{"compound": "LiFe4N4", "space_group": "P21/m", "method": "r²SCAN", "total magnetic moment per atom [Bohr magnetons per atom]": 0.00}
{"compound": "AgCuPtS2", "space_group": "Cmc21", "method": "r²SCAN+rVV10", "volume [Å^3/atom]": 17.0}
{"compound": "HgSnAs2", "space_group": "Pmma", "method": "r²SCAN", "total magnetic moment per atom [Bohr magnetons per atom]": 0.00}
{"compound": "Zr6Si", "space_group": "C2/m", "method": "r²SCAN", "computed band gap [eV]": 0.00}
{"compound": "ScNiAg3Bi3", "space_group": "Pmm2", "method": "r²SCAN+rVV10", "volume [Å^3/atom]": 22.2}
{"compound": "GeTc2O6", "space_group": "P-31m", "method": "r²SCAN", "volume [Å^3/atom]": 9.9}
{"compound": "Zr2Zn2Sn", "space_group": "P-31m", "method": "r²SCAN", "total magnetic moment per atom [Bohr magnetons per atom]": 0.00}
{"compound": "Na3Si3N5", "space_group": "P21", "method": "HSE06", "formation energy per atom [eV per atom]": -0.87}